Calculated properties

PBEsol gives a (110)-oriented slab of NiCuAl (thickness ≈ 12 Å, Sn substituted for the outermost Al) an E_vac − E_F of 4.39 eV. r²SCAN predicts that Si₅C (space group No. 12) has an average DOS within approximately ±0.4 eV of the Fermi level of 0.083 states/eV per atom. PET-OMat-S (machine-learned potential) predicts that a neutral N interstitial in θ-Al2Cu (space group I4/mcm) (24-atom cell, Cu-rich) has an E_form of -1.42 eV. PBEsol gives Cs₂SrPbF₆ (space group No. 225) (remark: doubtful: the cell and its end members may not have kept one structure) an enthalpy of mixing ΔH_mix from the Pm3̄m end members CsSrF₃ and CsPbF₃ of 3.304 meV atom⁻¹. optB88-vdW gives a sheet of TiZrPTe2 (space group C2/m) (2 layers) an average DOS within approximately ±0.2 eV of the Fermi level of 0.457 states/eV per atom. r²SCAN predicts that MnRhP₄ (space group No. 10) has an average volume per atom of 13.8 Å³/atom. PBEsol predicts that ordered Si₀.₅Ge₀.₂₅Sn₀.₂₅(112̄0) (space group No. 156) (H-terminated 6.1 Å slab) has a conduction band minimum below the vacuum level of 3.30 eV. PBE+D3(BJ) gives a substitutional C impurity at the N site (site 4 of 4) in Ga₂AlN₂P (space group No. 156) (1 out of 12) (remark: doubtful: it includes the strain energy of another functional's geometry) a substitution energy of 1.12 eV. PBEsol gives HfTe₂(001) (space group No. 227) (5.6 Å thick film) a surface energy of 0.45 J/m2. PBE predicts that L12 Ag₃In(111) (9.8 Å thick film) has a surface energy of 0.60 J/m2. rev-vdW-DF2 predicts that a substitutional Sb impurity at the Te site in cinnabar-type CdTe (1 out of 12) (remark: doubtful: it includes the strain energy of another functional's geometry) has a substitution energy of 1.27 eV. PBE gives GdFe₂Sb₂(101) (space group No. 139) (7.5 Å thick film) an average DOS within approximately ±0.2 eV of the Fermi level of 0.774 states/eV per atom, a near-E_F spin polarization of -33.12 % and a largest on-site spin moment of 6.769 μB. GFN1-xTB (tight binding) gives Si2CGe (space group P3m1) an average DOS within approximately ±0.4 eV of the Fermi level of 0.163 states/eV per atom. PBEsol gives ordered Zn₁.₅Cd₀.₅SnO₄ (space group No. 6) a harmonic average of the effective mass of holes over crystal directions of 1.289 m₀, a Voigt–Reuss–Hill shear modulus of 42.78 GPa, an E_Hill of 116.8 GPa and a maximum zone-centre vibrational frequency of the computational cell of 692.3 cm^-1. r2SCAN+rVV10 predicts that a two-dimensional structure of Sc₂SeTe₂ has an E_vac − E_VBM of 5.63 eV. PBEsol predicts that neutral Sb on the Ga site (next to 4 As) in ordered GaAs₀.₅Sb₀.₅ (space group No. 160) (32-atom supercell, referenced to the pure elements) has an E_form of 1.85 eV.